At the HSE06-D3//r²SCAN+rVV10 level, HNMe2 adsorbed on Si(110), with one H on each top Si atom (coverage 0.80 per nm², intact) (remark: not checked against measurements) shows an adsorption energy (negative if bound) of -0.34 eV.
At the RPBE-D3//r²SCAN+rVV10 level, HfCp(NMe2)3 adsorbed on amorphous SiO2 with 2.1 OSiMe3 and 2.1 OH per nm² (coverage 0.69 per nm², intact) (remark: not checked against measurements; one small patch, and a learned potential made the glass; the surface is metastable, as it has a lower form) shows an adsorption energy (negative if bound) of -0.82 eV.
According to optB88-vdW//rev-vdW-DF2, Mo(C6H6)2 adsorbed on Mo(110) precovered with 11.4 O per nm² (1.75 nm² cell) (remark: the same calculation in rev-vdW-DF2 missed its lab check on clean surfaces; includes a transfer of charge that depends on the cell, and is probably overstated; the layer has a lower arrangement that the search missed) has an adsorption energy (negative if bound) of -2.08 eV.
At the r²SCAN+rVV10 level, octafluorocyclobutane adsorbed on bare monoclinic HfO2(-111) (coverage 0.76 per nm², intact) (remark: not checked against measurements) shows an adsorption energy (negative if bound) of -0.68 eV.
At the HSE06-D3//r²SCAN+rVV10 level, SF6 adsorbed on amorphous Al2O3 with 7.2 F per nm² (coverage 0.90 per nm², intact) (remark: not checked against measurements; one small patch, and a learned potential made the glass; the surface is metastable, as it has a lower form) shows an adsorption energy (negative if bound) of -0.37 eV.
According to optB88-vdW//rev-vdW-DF2, Ru(chd)(CO)3 adsorbed on Ru(0001) precovered with 1.3 chd per nm² (1.59 nm² cell, chd: 1,3-cyclohexadiene) (remark: the same calculation in rev-vdW-DF2 missed its lab check on clean surfaces; the search may have missed a lower arrangement of the layer) has an adsorption energy (negative if bound) of -3.45 eV and a change in adsorption energy from the clean surface (positive if weaker) of 0.00 eV.